First-principles data

r2SCAN molecular dynamics gives one impact of a neutral 15 eV Ar atom on substrate-free graphene (target at 0 K, bombarded at normal incidence, line of incidence 1.10 and 1.11 Å from two C atoms in the top surface plane, depth zero at the highest host atom, negative on the vacuum side) (remark: one trajectory, not a mean) an instantaneous separation r between the projectile and its nearest neighbour at 86.9 fs of 3.75 Å.
r2SCAN molecular dynamics predicts that one impact of a neutral 25 eV Cl atom on non-crystalline SiO$_2$ having 1.4 free OH groups per nm² of surface (θ = 0° from the surface normal, impact parameter b = 0.34 Å (O, depth 0.6 Å) and 1.46 Å (Si, depth 1.2 Å), T$_{slab}$ = 0 K, depth = 0 at the topmost host atom, negative above) (remark: one trajectory, not a mean; a learned potential made the glass) has an instantaneous separation r between the projectile and its nearest neighbour at 0.8 fs of 3.32 Å, an instantaneous separation r between the projectile and its nearest neighbour at 6.2 fs of 2.69 Å, an instantaneous separation r between the projectile and its nearest neighbour at 11.5 fs of 2.07 Å, an instantaneous separation r between the projectile and its nearest neighbour at 17.2 fs of 1.53 Å, an instantaneous separation r between the projectile and its nearest neighbour at 22 fs of 1.37 Å and an instantaneous separation r between the projectile and its nearest neighbour at 25 fs of 1.48 Å.
r2SCAN molecular dynamics predicts that one impact of a neutral 25 eV Ne atom on bare monoclinic HfO2(-111) (incident along the normal, on a line that passes 0.80 Å from O 1.2 Å below the top and 1.59 Å from Hf 1.2 Å below the top, slab at 0 K, depths below the host's highest atom, negative above it) (remark: one trajectory, not a mean) has an instantaneous separation r between the projectile and its nearest neighbour at 0.8 fs of 3.34 Å, an instantaneous separation r between the projectile and its nearest neighbour at 5 fs of 2.90 Å, an instantaneous separation r between the projectile and its nearest neighbour at 9.2 fs of 2.42 Å, an instantaneous separation r between the projectile and its nearest neighbour at 13.5 fs of 1.84 Å, an instantaneous separation r between the projectile and its nearest neighbour at 18.3 fs of 1.43 Å and an instantaneous separation r between the projectile and its nearest neighbour at 19.4 fs of 1.43 Å.
r2SCAN molecular dynamics predicts that one impact of a neutral 25 eV Ne atom on adsorbate-free W(110) (target at 0 K, bombarded at normal incidence, line of incidence 0.87 Å from W in the surface plane and 0.84 Å from W 2.1 Å beneath it, depth zero at the highest host atom, negative on the vacuum side) (remark: one trajectory, not a mean) has an instantaneous separation r between the projectile and its nearest neighbour at 25.1 fs of 1.77 Å, an instantaneous separation r between the projectile and its nearest neighbour at 30.9 fs of 1.87 Å, an instantaneous separation r between the projectile and its nearest neighbour at 41.6 fs of 2.25 Å, an instantaneous separation r between the projectile and its nearest neighbour at 51.4 fs of 2.99 Å, an instantaneous separation r between the projectile and its nearest neighbour at 56.3 fs of 3.28 Å and an instantaneous separation r between the projectile and its nearest neighbour at 65.9 fs of 4.10 Å.